Simulation summary

Cs2SnCl3Br [I4mm], (100) surface, 11.0 Å film by PBEsol+D3 (remark: doubtful: it includes the strain energy of another functional's geometry) → surface energy 0.24 J/m²
CrB-type YGe(100) surface [Cmcm], 4.2 Å thin film by r²SCAN+rVV10 (remark: doubtful: it includes the strain energy of another functional's geometry) → surface energy 1.68 J/m²